* CoGe2Y [Cmcm, #63]: RPBE lattice parameter a 4.1822 Å, lattice constant b 16.7023 Å, c 4.2017 Å
* clean TiN(100) surface, ordered monolayer of the phosphonic acid C11H23O3P (R-PO(OH)2 → RPO3H* + ½ H2, R = undec-10-enyl), 3.74 molecules per nm², 1 per cell: rev-vdW-DF2 (remark: not checked against measurements) ΔE_rxn per molecule (vs uncoated surface + gas, negative if favourable) -3.87 eV, areal reaction energy ΔE/A (uncoated surface and gas as reference, ΔE < 0 favorable) -14.5 eV/nm², work function of the bare surface 3.20 eV
* pristine (110) facet of Ta, ordered monolayer of the phosphonic acid C4H11O3P (R-PO(OH)2 → RPO3* + H2, R = butyl), 3.72 molecules per nm², 2 per cell: rev-vdW-DF2 (remark: not checked against measurements) ΔE_rxn per molecule (vs uncoated surface + gas, negative if favourable) -4.32 eV, areal reaction energy ΔE/A (uncoated surface and gas as reference, ΔE < 0 favorable) -16.1 eV/nm², work function of the bare surface 4.99 eV
* GaP (gallium(III) phosphide), interstitial molybdenum (Mo_i), in the lowest form on its migration path: DFT-r2SCAN (remark: not checked against measurements) relaxation volume of the defect with charge 0 7.0 Å3